First-principles data

| formula | space group | system | theory | remark | result |
|---|---|---|---|---|---|
| hydroxylated α-Al2O3(0001) termination with 15.3 μ-OH/nm² | - | O atom (in C2H6AlO3; bonded to 2 O) of the adsorbed product of the step O-AlMe2* + O3 → O-AlMe(OOOMe)* (earlier: AlMe3 monomer binds at O-H and loses Me as CH4), coverage 0.73 per nm² | HSE06 ΔSCF on r2SCAN+rVV10 geometries | not checked against measurements; the product may have lower forms; less sure, as electrons probably drifted into a level that the hole pulls down | core-level O 1s binding-energy shift (relative to O bonded to 2 O in gaseous O3) -8.91 eV |
| bond scission in SiCl3I* yielding SiCl2I* + Cl* on hexagonal MoSi2(10-11) terminated by Si atoms | - | - | harmonic transition-state theory on RPBE//rev-vdW-DF2 | the surface itself rearranges; the reactant is unbound in this method, so this means little | log10(k1/s⁻¹), forward step, T = 200 °C -0.6; log10(k1/s⁻¹), forward step, T = 300 °C 1.8; log10(k1/s⁻¹), forward step, T = 400 °C 3.4 |
| elementary step Al(CH3CH(CH2)CH3)2* + Ti(CH3)Cl3* → Al(CH3CH(CH2)CH3)2Cl* + Ti(CH3)Cl2* on γ-TiAl(110) with Al termination | - | - | rev-vdW-DF2 | this method missed its lab check; only an estimate, as no saddle converged | activation energy relative to the separately adsorbed reactants 0.49 eV |
| hydrogenated amorphous silicon carbide (SiC:H) with 42% H (modelled as Si40C44H60) | - | reaction Si-CH3 + H2O → Si-OH + CH4 of one molecule with one Si-CH3 bond, at one 1.89 Å bond picked for a low product, with the attacked Si bonded to 3 C and 1 Si, and the leaving C to 3 H and 1 Si at angles of 107°, 107° and 119° to the bond | rev-vdW-DF2 on r2SCAN+rVV10 geometries | not checked against measurements; the glass is a bond-switching model | relative energy ΔE of the reactant complex (free gas + empty glass = 0) 0.56 eV |
| LuPdAl | P-62m, #189 | averaged over orientations, single crystal with fully diffuse surfaces | PBEsol + a Boltzmann size-effect model | not checked against measurements; its bulk resistivity comes from a calculation that missed its lab check; the lattice has imaginary phonons at 295 K in one or more functionals | thin-film resistivity at 295 K and 5 nm thickness 47.0 micro-ohm cm; thin-film resistivity at 295 K and 10 nm thickness 38.9 micro-ohm cm; thin-film resistivity at 295 K and 20 nm thickness 35.0 micro-ohm cm; thin-film resistivity at 295 K and 50 nm thickness 32.7 micro-ohm cm |
| orthorhombic Hf0.5Zr0.5O2 sandwiched between two TiN(111) electrodes with 5.6 extra O/nm² | - | O atom (bonded to 2 Zr at 2.08 to 2.28 Å and 2 Hf at 2.16 to 2.21 Å; 2.4 Å from the defect's centre; 4.1 Å into the orthorhombic Hf0.5Zr0.5O2 from the electrode's outer plane that the polarization points away from) at an O vacancy (3.8 Å into the orthorhombic Hf0.5Zr0.5O2 from the electrode's outer plane that the polarization points away from) in a stack | LAK ΔSCF on r2SCAN geometries | atoms' shifts narrowly missed their lab check; one small model of the interface; the oxide has a head-to-head domain wall; the shift's zero is unsure by a few tenths of an eV | core-level O 1s binding-energy shift (relative to the mean line 3 to 5.5 Å from the metal in the orthorhombic Hf0.5Zr0.5O2 without the defect) 0.03 eV |
| 2H-WSe2 | - | N–vacancy defect pair (NSe–VSe), 2H polytype, at the measured lattice, charge -1, atom: N with 3 W at 1.99 to 2.05 Å, part of the defect | r2SCAN ΔSCF | such values missed their lab check; the ground state's spin is unsure | ΔEB(N 1s) relative to N_Se (q = -1) 0.12 eV; N 1s initial-state CLS vs. N_Se (q = -1) 0.15 eV; core-hole screening contribution to the N 1s binding-energy shift with respect to substitutional N_Se with charge -1 -0.03 eV |
| reaction W(NH2)2(g) + e⁻ → W(NH2)⁺(g) + NH2(g) + 2e⁻ | - | - | CCSD(T)//ωB97X-D3(BJ) | not checked against measurements; a ground state's spin is unsure | thermochemical threshold at 0 K 10.78 eV |
| diamond (C) | - | O-vacancy complex (OC–VC), charge -2, spin 1, about Cs symmetry, nucleus: O with 2 C at 1.40 Å, part of the defect, 2.39 Å from the atom with the most spin | HSE | - | ¹⁷O isotropic hyperfine coupling constant -0.11 MHz; uniaxial hyperfine constant b of the oxygen-17 nucleus (A∥ = a + 2b) -0.91 MHz; ¹⁷O quadrupole coupling constant -13.3 MHz; η_EFG 0.86; local spin population from Voronoi analysis 0.022 electrons; p-orbital spin population in the atom's PAW sphere 0.009 electrons |
| gas-phase dissociation TaCl3(OMe) → TaCl3 + OCH3 | - | - | r2SCAN-D4//ωB97X-D3(BJ) | not checked against measurements; a ground state's spin is unsure | BDE at 0 K 4.42 eV |
| bare W(110) slab | - | reaction Mo(NtBu)2(NMe2)2 → Mo(NtBu)2(NMe2)* + NMe2* (Mo(NtBu)2(NMe2)2 = bis(tert-butylimido)bis(dimethylamido)molybdenum) at a full inhibitor layer of trimethoxy(propyl)silane (bound by Si(nPr)(OMe)3 → SiC5H13O2* + CH2O* + ½ H2; 2.0 per nm²), less one molecule per cell,, 1.48 nm² cell | optB88-vdW//r2SCAN+rVV10 | not checked against measurements; a higher saddle may lie on the way; an unconfirmed saddle; the reference layer relaxed to a lower form | transition-state level, with the zero of energy at the separated reactants -1.13 eV; activation energy Ea referenced to the adsorbed state 0.51 eV; transition-state energy difference between the inhibited and uninhibited surfaces (inhibited − uninhibited, each at its best site) 3.66 eV |
| gaseous Se(NMe2)2 | - | name: bis(dimethylamido)selenium | r2SCAN-D4//ωB97X-D3(BJ) | not checked against measurements; the ion is at best metastable | adiabatic electron affinity EA_ad 0.31 eV; vertical electron detachment energy of the anion 1.38 eV |
| V_Si near the interface of SiO2 on the polar faces of 4H-SiC | - | 5.8 Å into the 4H-SiC from interface 1, the Si face, (0001), of 4H-SiC against SiO2, at a site bonded to 4 C | HSE | one site in one model; this method missed its lab check | isotropic C-13 hyperfine coupling of the atom with the largest spin density, charge state -1 121.7 MHz |
| gaseous TaCl(OH) | - | name: chloro(hydroxo)tantalum | ωB97M-V//ωB97X-D3(BJ) | a ground state's spin is unsure | proportion of Ta 6s character in the extra electron's orbital in the optimised anion structure 67 %; proportion of Ta 5d character in the extra electron's orbital in the optimised anion structure 26 %; added-electron orbital character not attributable to occupied free-atom shells (geometry-optimized anion) 6 %; r.m.s. radius of the attached electron's orbital in the geometry-optimised anion 2.3 Å |
| gas-phase ion-pair formation e⁻ + Si(OMe)2(OtBu) → Si(OMe)2⁺ + OtBu⁻ + e⁻ | - | - | ωB97M-V//ωB97X-D3(BJ) | not checked against measurements | thermochemical threshold at 0 K 9.53 eV |
| bare silicon (001) surface with a 2×1 reconstruction | - | band of the Si-H stretch of SiH bonded to three Si (one mode per cell) at the reacting site after the step SiH4(g) → SiH3* + H* (at the two atoms of one dimer (bare Si and bare Si)), 2.4 nm² cell | r2SCAN+rVV10 | the product may have lower forms | mean length of the bonds involved in the stretch 1.492 Å; k∥ (Cartesian, interatomic, along the bond) 16.1 eV/Å² |
| O vacancy near the amorphous HfO2/amorphous In3GaZn2O8 interface | - | 6.6 Å into the amorphous In3GaZn2O8 from interface 2, at a site bonded to 1 Ga + 1 In + 1 Zn, Fermi level at the VBM of amorphous In3GaZn2O8, against O2 molecules | HISS | one site in one model; not checked against measurements | ΔHf (q = 0) 3.72 eV |
| H_i in a-In2O3 | - | - | r²SCAN | a learned potential made the glass; not checked against measurements; the RPA puts such levels lower in energy | SD over sites of the (+1/-1) CTL (hydridic H only at q = -1) 0.17 eV |
| gaseous IrO2I2 | - | name: diiododioxoiridium | ωB97M-V//ωB97X-D3(BJ) | - | proportion of I 5p character in the extra electron's orbital in the optimised anion structure 89 %; proportion of Ir 5d character in the extra electron's orbital in the optimised anion structure 10 %; r.m.s. radius of the attached electron's orbital in the geometry-optimised anion 2.0 Å |
| amorphous In-Ga oxide (In:Ga = 1:1) | - | In atom (bonded to 5 O; 3.17 Å from the defect) at interstitial H (charge -1; as a hydroxyl; nearest metals Ga at 2.5 Å, In at 2.6 Å, Ga at 2.8 Å, In at 3.2 Å and In at 3.3 Å) | HSE06 on r2SCAN geometries | such values missed their lab check, which had only other elements; a learned potential made the glass; metals trap two of the electrons, and in HSE06 such forms are almost never as stable as charge +1 | QCC C_Q for In-115 -197 MHz |
| amorphous mixed oxide of indium, gallium and zinc in the atomic proportions 2:1:3 | - | In atom (with a share of the trapped electrons; neighbours O at 2.16, 2.23, 2.27, 2.31 and 2.44 Å; nearest metal Zn at 2.71 Å; 1.89 Å from the defect) at an O vacancy (charge 0; the missing O was bonded to 2 In and 1 Zn; nearest metals Zn at 1.7 Å, In at 1.9 Å, In at 2.1 Å, In at 3.3 Å and Zn at 3.5 Å) | r²SCAN | a learned potential made the glass; it may ionize in a larger cell | gain ΔNs in sphere-integrated s-state occupation, referenced to the same atom in the defect-free system 0.10 |
| model ruthenium native oxide, disordered RuO2 on Ru(0001), OH density 3.8 per nm² | - | reaction O-H* + Ru(tmm)(CO)3 → O-Ru(CO)3(tmm·H)* (Ru(tmm)(CO)3 = tricarbonyl(trimethylenemethane)ruthenium) at a full inhibitor layer of bis(dimethylamino)dimethylsilane (bound by SiMe2(NMe2)2 + H* → SiC4H12N* + C2H7N; 1.9 per nm²), 1.57 nm² cell, gas at 10 Pa | transition-state theory on r2SCAN+rVV10 | not checked against measurements; from a constrained structure, not a true saddle; one patch of a glass that a learned potential made; the true top may be higher; with estimated vibrations | activation energy for reaction out of the adsorbed state from the Arrhenius equation at 250 °C 1.48 eV; log10 of the prefactor of the reaction from the adsorbed state in s⁻¹ at 250 °C 12.4; log10[k(250 °C)/s⁻¹] for the adsorbed precursor state reacting -1.8; log10(r_fwd / s⁻¹) per site at 250 °C, reverse reaction neglected -9.9 |
| reaction of RhCl3 with HCOOH to form Rh(HCOO)Cl2 and HCl in the gas phase | - | - | PBE0-D3(BJ)//ωB97X-D3(BJ) | the same calculation in ωB97M-V missed its lab check on transition metals' reaction enthalpies; a ground state's spin is unsure | enthalpy change of the reaction at 298 K -20.8 kJ/mol |
| gaseous FeS2 | - | name: iron disulfide | ωB97M-V//ωB97X-D3(BJ) | not checked against measurements; a ground state's spin is unsure; spin-contaminated | IE_v 9.48 eV; adiabatic ionization potential with rearrangement of the cation 7.06 eV; VEA 3.01 eV |